Calculated properties

S2SnTe2Zr in Pm, sheet, 1 layer
functional: SOGGA
DOS near E_F (about ±0.2 eV): 0.248 states/eV per atom

spinel Cu2GeO4 in I41/amd, Zn replacing Cu, 1 in 8
functional: HSE06
remark: not the ground state; doubtful: two programs disagree under PBEsol
net spin magnetic moment per cell: 7 μ_B